DFT results

CrIr₅ in P4/mmm by PBEsol (remark: without LO-TO splitting) → highest-frequency Γ mode without LO–TO splitting 268 1/cm
Ca₈Mg₂In in Imm2 by PET-MAD-S 1.6 (machine-learned potential) (remark: without LO-TO splitting) → highest-frequency Γ mode without LO–TO splitting 206 1/cm